Calculated properties

Ti3Pd12Cd (P4/mmm) by BEEF-vdW -> total magnetic moment per atom 0.00 μ_B/atom
SrPdTeO6 (P312) by DFT-r2SCAN -> total magnetic moment per atom 0.00 μ_B/atom
Sr₄PdCd₃ (P4/mmm, #123) by r2SCAN+rVV10 -> total magnetic moment per atom 0.00 μ_B/atom
LaNi₂PtB (Imma, #74) by DFT-r2SCAN -> total magnetic moment per atom 0.00 μ_B/atom
PbEr₂I₂ (R-3m, #166) by HSE06+D3 (remark: 4f moments left out) -> total magnetic moment per atom 0.00 μ_B/atom
TlIn3Al8P12 (P1) by DFT-r2SCAN -> total magnetic moment per atom 0.00 μ_B/atom
MgHf2N (Cmcm) by DFT-r2SCAN -> total magnetic moment per atom 0.00 μ_B/atom
Y₂ZnSe (Cmcm, #63) by DFT-r2SCAN -> total magnetic moment per atom 0.00 μ_B/atom
UNi₄Zn (F-43m, #216) by DFT-r2SCAN -> total magnetic moment per atom 0.00 μ_B/atom
HfNiRh₂ (P4/mmm, #123) by DFT-r2SCAN -> total magnetic moment per atom 0.24 μ_B/atom
B₂S₃ (P2₁/c, #14) by r2SCAN+rVV10 -> total magnetic moment per atom 0.00 μ_B/atom
La6Ir2Pt (P-31m) by DFT-PBEsol -> total magnetic moment per atom 0.00 μ_B/atom
Hf5Zr2N2 (C2/m) by DFT-r2SCAN -> total magnetic moment per atom 0.00 μ_B/atom
La₂Pd₂O₅ (P4₂/m, #84) by DFT-r2SCAN -> total magnetic moment per atom 0.00 μ_B/atom
UCo3 (R-3m) by DFT-r2SCAN -> total magnetic moment per atom 0.34 μ_B/atom
Sn₅Te₆ (R-3m, #166) by DFT-r2SCAN -> total magnetic moment per atom 0.00 μ_B/atom